Computed values

r²SCAN+rVV10 gives GaMe3 adsorbed on bare rutile SnO2(110) (non-dissociative adsorption, θ = 0.78 nm⁻²) (remark: at best metastable, as a reacted form is lower in r2SCAN+rVV10) a d_min(C_ads-Sn_surf) of 2.77 Å, a largest Ga-C bond length change, adsorbed minus free molecule of -0.020 Å and a largest C-H bond length change, adsorbed minus free molecule of 0.012 Å.